DFT results

We ran DFT (r2SCAN) on a vacancy of C next to a vacancy of C in 4H-SiC (P63mc) (4H polytype, charge 0, on the C site with 4 Si at 1.89 Å) (remark: such values missed their lab check) and found that its C 1s core-electron binding energy shift ΔCEBE referenced to defect-free bulk (initial-state model, mean of 2 atoms at a distance of 2.6 Å from the defect centre) is -0.03 eV, its initial-state ΔBE(C 1s) vs. defect-free crystal (single atom at r = 2.7 Å from defect center) is 0.17 eV, its initial-state ΔBE(C 1s) vs. defect-free crystal (single atom at r = 3.4 Å from defect center) is 0.34 eV, its C 1s BE(defective) − BE(pristine), initial state only, 2-atom mean for the lower-valued of 2 kinds of site at 4.0 Å from the defect centre is 0.16 eV, its carbon 1s initial-state chemical shift in binding energy, referenced to the perfect lattice and averaged over the 2 atoms in the higher-valued of 2 distinct sets lying 4.0 Å from the centre of the defect is 0.34 eV and its initial-state ΔBE(C 1s) vs. defect-free crystal (single atom at r = 4.6 Å from defect center) is 0.13 eV.